Calculated properties

Compound	Space group	Functional	Average distance between Sr and its 6 nearest neighbours [Å]
Ca₄Sr₂SeTe₅	No. 12	hybrid DFT (HSE06)	3.262